Crystal; Case; Theory; Si-N distance (bond to the leaving group) [Å]
sixth intermediate in the aqueous cleavage of the Si-N bond of Si(NH2)3-N(CH3)SiH3 (a cluster model of SiCN) by acid hydrolysis with H3O⁺; "3 further explicit waters, etchant at 1 mol/L, associative path; at this point: adduct"; B3LYP-D4/C-PCM; 2.061